Calculated properties

When the etch step (*O)3Si(OH) + HCl(g) → (*O)3SiCl + H2O(g) (HCl replacing OH) on α-quartz SiO2(10-10) with 7.6 vicinal silanols per nm² (1.31 nm² cell) is calculated with r2SCAN+rVV10, the highest occupied energy level of the slab relative to vacuum after the reaction step and removal of any gaseous product is -8.26 eV, the E_LUMO − E_vac of the slab (after the step, any gaseous product desorbed) is -2.05 eV and the outward dipole difference per cell, μ_final − μ_initial, between the surfaces after and before the step, with any gaseous product desorbed is 0.00 e Å.
We ran r2SCAN+rVV10 on the etch step (*Si)2(*SiH)SiF + HF(g) → (*Si)2SiF2 + *SiH2 (HF breaking the Si-Si dimer bond; biaxially strained by +2%) on Si(100)-(2×1), with one H on each dimer atom (1.23 nm² cell) (remark: its k-points omit Γ, so the gap may be too wide) and found that its HOMO level of the slab before the etch step (E_vac = 0) is -5.61 eV and its vacuum-aligned LUMO level of the starting slab is -4.00 eV.
We ran r2SCAN+rVV10 on the etch step (*N)SiF3 + H2O(g) → *NH + SiF3(OH)(g) (H2O breaking the last Si-N back bond; once the site has reacted with 2 HF; the site also has a dative bond to *NH2) on amorphous Si3N4 with 4.3 NH2 and 4.3 NH per nm² (at the Si that starts bonded to F at 1.61, F at 1.61, F at 1.63, N at 1.73 and N at 2.15 Å, whose 1.73 Å bond breaks, 1.16 nm² cell) (remark: its edge-sharing tetrahedra may be unusually reactive; one patch of a glass that a learned potential made; one site of one small amorphous model; the surface is metastable, as it has a lower form) and found that its highest occupied energy level of the slab relative to vacuum after the reaction step and removal of any gaseous product is -4.65 eV, its E_LUMO − E_vac of the slab (after the step, any gaseous product desorbed) is -0.78 eV and its outward dipole difference per cell, μ_final − μ_initial, between the surfaces after and before the step, with any gaseous product desorbed is 0.18 e Å.